First-principles data

compound	space group	theory	result
InGeTe2	P4/mmm	DFT-PBEsol	magnetic moment 0.00 μB per atom
RhTe	R-3m	vdW-DF-cx	theoretical VBM–CBM gap 0.00 eV